* VZrCrRu [P4mm, No. 99]: GGA-PBEsol net magnetic moment 0.1 μB per atom
* SrCo3Ga2 [P6/mmm, No. 191]: vdW-DF-cx net magnetic moment 0.3 μB per atom
* TiMnAlGa [I4/mmm, No. 139]: DFT-LDA net magnetic moment 0.6 μB per atom
* CoNi3Pd2 [P2/m, No. 10]: optB88-vdW net magnetic moment 0.7 μB per atom